First-principles data

Calculations on the (110) facet of V10Co [C2/m] (slab thickness = 7.7 Å) with OFR2 yield a N(E) within ~0.2 eV of EF of 1.246 states/eV per atom. With HSE06 hybrid DFT, we obtain for the (100) surface of Hf4AlP [I422] (13.1 Å film) (remark: doubtful: it includes the strain energy of another functional's geometry) a surface energy γ of 2.5 J/m². With r²SCAN+SOC, we obtain for Sc2HfRu3 [P4/mmm] a N(E) within ~0.4 eV of EF of 0.662 states/eV per atom. Calculations on the Zn_Cu defect in BaMgCu2Si2 [P-3m1] (dopant: Zn, 5.56%) with mTASK yield a N(E) within ~0.4 eV of EF of 0.377 states/eV per atom. Calculations on Ni6InPdSn3Sb [Pmm2] with r2SCAN meta-GGA yield a ΔEf of -0.2 eV/atom. With N12, we obtain for the (11-20) surface of V4C3 [R-3m] (7.2 Å film) an E_vac − EF of 3.6 eV. Calculations on the (100) surface of La2NiGaSi2 [Imm2] (8.3 Å film) with HSE03 yield a calculated band gap of 0.0 eV. Calculations on ZrNbSn2Te8 [Pm] with r²SCAN+D3(BJ) yield an average bond length from Te to its 3 closest atoms of 2.919 Å. Calculations on the (010) facet of AuNi3Sn3 [Cm] (slab thickness = 4.0 Å) with r²SCAN+rVV10 (remark: doubtful: it includes the strain energy of another functional's geometry) yield a surface energy γ of 1.4 J/m². With optB88-vdW, we obtain for the Mg_i^{0} defect in Mg2Cd3Zn3O8 [Pm] (32-site supercell, all Δμ = 0 relative to the elemental phases) (remark: doubtful: it includes the strain energy of another functional's geometry) a formation energy E_f of -0.6 eV. Calculations on the (101) facet of CrRu5Al4 [P4/mmm] (slab thickness = 11.6 Å) with r2SCAN meta-GGA (remark: doubtful) yield a net spin moment of 0.2 Bohr magnetons per atom. Calculations on the (11-20) surface of Hf2ZnC [R-3m] (9.7 Å film) with DFT (PBEsol) yield a surface energy γ of 2.5 J/m². With DFT-LDA, we obtain for an isolated sheet of WMoSe2Te2 [Cm] (N = 3 layers) (remark: doubtful) an ionization potential of 5.1 eV. Calculations on the (100) facet of PtAg2 [P2/m] (slab thickness = 20.8 Å) with r²SCAN+SOC (remark: doubtful: it includes the strain energy of another functional's geometry) yield a surface energy γ of 1.1 J/m². Calculations on Zn substituting for Ni (site 2 of 5) in VNi12Ga3 [P4/mmm] (8.33% Zn) with DFT (PBEsol) (remark: doubtful) yield a N(E) within ~0.4 eV of EF of 0.634 states/eV per atom, a net spin magnetisation per cell of 0.000 Bohr magnetons and a highest spin magnetic moment among all atomic sites of 0.000 Bohr magnetons. With rSCAN, we obtain for BaSr2CaO4 [P4/mmm] an electron band mass of 0.53 mₑ. With r²SCAN+SOC, we obtain for Ta substituting for Zr in MgZrPd [P31m] (1 in 9) a N(E) within ~0.4 eV of EF of 0.805 states/eV per atom. Calculations on Pd substituting for V in VIr3 [Pm-3m] (1 in 8) with PET-OMat-S (machine-learned potential) yield an energy of substitution of 2.6 eV. With HISS, we obtain for a sheet of Ga2TeSe a calculated largest energy gap near the Fermi level of 2.544 eV and a calculated HOMO-LUMO energy gap ΔEHL of 2.544 eV. With optB88-vdW, we obtain for Ba8IrO2 [P-1] a N(E) within ~0.4 eV of EF of 0.779 states/eV per atom. Calculations on the (111) surface of VPd3 [Pm-3m] (6.6 Å film) with r2SCAN meta-GGA yield a net spin moment of 0.5 Bohr magnetons per atom. Calculations on a (0001) film of Ti4In3 (about 12 Å thick ({0001} on the underlying hexagonal axes), with Mg for the outermost In) with HSE06 hybrid DFT (remark: doubtful) yield an E_vac − EF of 4.0 eV. Calculations on HfTiP [P31m] with r²SCAN+rVV10 yield a N(E) within ~0.4 eV of EF of 0.794 states/eV per atom. Calculations on VRh3 [Pm-3m] with PBEsol+DMFT yield a largest persistent d-electron local moment in the paramagnet of 0.126 Bohr magnetons and an instantaneous d-shell moment (maximum over sites) of 1.856 Bohr magnetons. With PET-OMat-S (machine-learned potential), we obtain for the As_Se defect (8-fold site) in zirconium(IV) selenide [P4/nmm] (1 of 16 replaced) an energy of substitution of 0.8 eV. With DFT (PBEsol), we obtain for a neutral He interstitial in LiRuF6 [P312] (24-atom cell) a net spin magnetisation per cell of 9 Bohr magnetons and a highest spin magnetic moment among all atomic sites of 2.055 Bohr magnetons. Calculations on the P_Se defect in ordered WSe0.5Te1.5 [P-3m1] (1 of 8 replaced) with DD-r²SCANH (remark: doubtful) yield a net spin magnetisation per cell of 0.500 Bohr magnetons and a highest spin magnetic moment among all atomic sites of 0.101 Bohr magnetons. Calculations on the V_Ga^{0} defect (next to 1 In and 3 Se) in InGa3Se3S [R3m] (32-site supercell, all Δμ = 0 relative to the elemental phases) with HSE06+D3(BJ) (remark: doubtful: it includes the strain energy of another functional's geometry) yield a formation energy E_f of 3.0 eV. With HISS, we obtain for L12 TiPt3 [Pm-3m] a N(E) within ~0.4 eV of EF of 0.292 states/eV per atom. Calculations on MnPdPt4 [C2/m] with HSE06 hybrid DFT (remark: not the ground state; doubtful) yield an energy relative to the composition-weighted average of MnPt5 and MnPd5 in their C2/m forms of 15.83 meV/atom. Calculations on Co5CuAl6 [Cmmm] with DFT (PBEsol) yield a bulk modulus B0 of 178 GPa. With HSE06 hybrid DFT, we obtain for Sn substituting for Ga (site 1 of 2) in In3Ga2Al3As8 [Cm] (1 in 6) a calculated HOMO-LUMO energy gap ΔEHL of 0.000 eV.